With DFT (PBEsol), we obtain for a Sb_Te center (site 2 of 5) in MgHg5SeTe5 (space group P1) (1/15 substitution) a computed highest occupied to lowest unoccupied eigenvalue gap of 0.000 eV.
With WC, we obtain for a neutral Sn vacancy in Zn2SnSiN4 (space group I-4) (40-atom cell) a computed highest occupied to lowest unoccupied eigenvalue gap of 0.345 eV.
With DFT (r2SCAN), we obtain for an Y_Sn center in rock-salt tin(II) selenide (1/16 substitution) a computed highest occupied to lowest unoccupied eigenvalue gap of 0.000 eV.
Calculations on substitutional vanadium on the tellurium site (site 3 of 3) in monoclinic arsenic(III) telluride (1/18 substitution) with rVV10 yield a computed highest occupied to lowest unoccupied eigenvalue gap of 0.055 eV.
With rVV10, we obtain for FeSi-type RuGe a computed highest occupied to lowest unoccupied eigenvalue gap of 0.119 eV.
Calculations on a neutral Ag interstitial in BaSi2 (space group P4332) (48-atom cell) with hybrid DFT (HSE06) (remark: doubtful: a missing or small moment may come from starting with too little spin, or none) yield a computed highest occupied to lowest unoccupied eigenvalue gap of 0.000 eV.
Calculations on a Sn_Ga center (next to 4 Sb) in In2Ga2AsSb3 (space group Amm2) (x_Sn = 12.5%) with SOGGA yield a computed highest occupied to lowest unoccupied eigenvalue gap of 0.000 eV.
With hybrid DFT (HSE06), we obtain for an In_Pb center (site 1 of 3) in Pb6S2Se3Te (space group P-3m1) (1/24 substitution) a computed highest occupied to lowest unoccupied eigenvalue gap of 0.000 eV.
With DD-r2SCANH, we obtain for a neutral H interstitial in KNiAu3C6N6 (space group P312) (34-atom cell) a computed highest occupied to lowest unoccupied eigenvalue gap of 1.251 eV, a net spin magnetic moment per cell of 3 Bohr magnetons and a max. atomic spin moment ms of 1.760 Bohr magnetons.
With DFT (PBEsol), we obtain for a C_i^{0} center in Ta4NbV3C4 (tantalum niobium vanadium carbide) (space group P3m1) (48-atom simulation cell) a computed highest occupied to lowest unoccupied eigenvalue gap of 0.000 eV.
Calculations on Ga substituting for Zn (site 2 of 2) in BeHgZn2Te4 (space group I-4) (1 in 10) with DFT (PBEsol) yield a computed highest occupied to lowest unoccupied eigenvalue gap of 0.000 eV.
Calculations on a V_Y^{0} center (site 1 of 3) in Y8S7 (yttrium sulfide) (space group I4/mmm) (30-atom simulation cell) with DFT (r2SCAN) yield a computed highest occupied to lowest unoccupied eigenvalue gap of 0.000 eV.